Calculated properties

D022-TiGa3, geometry optimized at the r²SCAN level by r²SCAN + SOC => ρ₀λ product along a (constant mean free path approximation) 14.0 ×10⁻¹⁶ Ω m², c-axis ρ₀λ figure of merit in the constant-mean-free-path approximation 15.1 ×10⁻¹⁶ Ω m², ρλ (constant λ, from direction-averaged σ) 14.3 ×10⁻¹⁶ Ω m²